Computed values

Calculations on the (001) ZrNiBC surface in P4/nmm (slab: large) with r2SCAN meta-GGA yield a r²SCAN ΔE_ads(Cl) of -1.44 eV.
With r2SCAN meta-GGA, we obtain for the (10-11) HfCu2P2 surface in P-3m1 (slab: large) a r²SCAN ΔE_ads(Cl) of -1.37 eV.
With r2SCAN meta-GGA, we obtain for the (100) Mg3Au2Ga3 surface in Cmcm (slab: large) a r²SCAN ΔE_ads(Cl) of -2.19 eV, an OH adsorption energy (r2SCAN) of -1.84 eV and a ΔE(Cl*) − ΔE(OH*) computed with r2SCAN of -0.349 eV.
With r2SCAN meta-GGA, we obtain for the (10-11) CeCo3B2 surface in P6/mmm a r²SCAN ΔE_ads(Cl) of -2.307 eV.
Calculations on the (100) surface of rock-salt HfN in Fm-3m with r2SCAN meta-GGA yield a r²SCAN ΔE_ads(Cl) of -2.834 eV.
With r2SCAN meta-GGA, we obtain for the (110) Ni4Al3Si surface in Im-3m (slab: large) a r²SCAN ΔE_ads(Cl) of -1.029 eV.
With r2SCAN meta-GGA, we obtain for the (101) orthorhombic MnCoSi surface a r²SCAN ΔE_ads(Cl) of -1.738 eV.